Crystal	Space group	Functional	Lowest q = 0 optical phonon frequency ν_opt (minus sign if imaginary) [1/cm]
La4AsS7	P-4m2	SevenNet-0 (machine-learned potential)	-74.70
SnSi5N8	I-4	PET-OMAD-S (machine-learned potential)	133.6
MgWCo4Ga2	P4/mmm	MACE-MPA-0 (machine-learned potential)	77.35
Mn2FeInN	P4/mmm	SevenNet-l3i5 (machine-learned potential)	111.6